- molybdenum disilicide (I4/mmm, tetragonal), (001) cleavage through a layer of substitutional V on Mo sites, C11b structure, 2.44 V per nm² or 1 per 4 primitive cells of the plane, charge-neutral cell, cleaved between atomic planes 1.33 Å apart, Si-terminated on both sides: r2SCAN+rVV10 on r2SCAN geometries (remark: not checked against measurements) E_seg per V atom (bulk → relaxed cleavage surface, negative values weaken cohesion) -0.23 eV, relative change in relaxed W_sep vs. the pure crystal -1.6 %, relaxed work of separation W_sep (both surfaces combined) 5.39 J/m2
- Al(CH₃)₂Cl* → Al(CH₃)Cl* + CH₃* on the (110) face of RhAl, Al/Rh-terminated, with 5.9 Cl nm⁻² preadsorbed, 1.01 nm² surface supercell: rev-vdW-DF2 (remark: the barrier may be too high, as the path starts above the reactants' lowest state; the layer rearranges into a higher form than its reference, and a lower one may exist) Al-C separation at the saddle point for the dissociating bond 2.81 angstrom, magnitude of the imaginary vibrational wavenumber at the saddle point, slab kept rigid 13 cm^-1, net QTAIM charge on the adsorbate in the transition state 0.33 e, ΔZPE‡ (forward) -0.03 eV
- vanadium trialuminide (I4/mmm, tetragonal), D0₂₂, uniaxial tension along [100], other stresses relaxed: r2SCAN meta-GGA (remark: run without spin, though a magnetic state lies lower at the highest stress; past the first instability in r2SCAN) smallest vanadium–aluminum separation at maximum stress between atoms that were neighbours at zero strain 2.65 angstrom, max. V-Al interatomic distance at max. stress (zero-strain neighbor list) 3.05 angstrom, smallest aluminum–aluminum separation at maximum stress between atoms that were neighbours at zero strain 2.77 angstrom, longest Al–Al bond length at peak stress (bonds as defined in the unstrained crystal) 2.94 angstrom
- aluminum nitride (P6₃mc, hexagonal), Co substituting for Al at an a-type threading edge dislocation (TED), Burgers vector 1/3⟨11-20⟩, line along [0001], glide plane (1-100), core structure: 4 ring, one defect per 10.0 Å of line: r2SCAN meta-GGA Co nearest-neighbour distance at the dislocation core (q = -1) 2.00 angstrom, q_Löwdin(Co) at the dislocation core, defect charge q = -1 1.22 e, Hirshfeld-projected atomic moment of cobalt at the dislocation core for defect charge -1 2.51 μ_B, distance of the lowest-energy site from the dislocation core centre, charge state -1 2.3 angstrom, excess Voronoi volume of its most stable site in the clean dislocation core, for charge state -1 11.4 %